Simulation summary

orthorhombic zinc germanium nitride (Pna2$_1$)
functional: harmonic phonons in HSE06 (as a correction to r2SCAN's)
average vibrational frequency calculated with the HSE06 hybrid functional: 422.1 1/cm
HSE06 zero-point energy: 78.5 meV/atom
HSE06 frequency of the lowest cell-doubling zone-boundary mode (imaginary modes shown as negative): 99 1/cm
upper limit of the HSE06 phonon spectrum: 839 1/cm